Computed values

SevenNet-l3i5 (machine-learned potential) gives Zr2SO3 (Pmn21) (remark: doubtful: the cell and its end members may not have kept one structure) an energy of mixing from ZrO2 and ZrS2 in the Pnma structure of 140.7 meV/atom.